Mn_Ru at the Σ3 (111)[11̄0] STGB in CsCl-type RuAl, one impurity atom per 0.62 nm² by RPBE (remark: not checked against measurements) → segregation energy from a substitutional site in bulk RuAl (negative if bound) (most stable site) -0.17 eV